Computed values

r2SCAN meta-GGA predicts that TiVO4 [Cmmm] has an electronic density of states near the Fermi level (within about 0.2 eV) of 0.437 states/eV per atom, a spin polarization around the Fermi energy of 100 % and a largest local spin magnetic moment μ_spin of 1.037 μ_B.
rSCAN predicts that cubic potassium zinc fluoride (ε = +2% along [001], all other strain components zero) (remark: doubtful) has a directionally averaged hole effective mass (harmonic mean) of 1.136 m₀.
PET-OMAD-S (machine-learned potential) predicts that Na4Au2CS [Amm2] has a lowest q = 0 optical phonon frequency ν_opt (minus sign if imaginary) of 29.68 1/cm.
DFT (PBEsol) predicts that Eu3In2O5F2 [I4/mmm] (fixed Ba3In2O5F2 cell) has a total magnetic moment per atom of 1.72 μB/atom.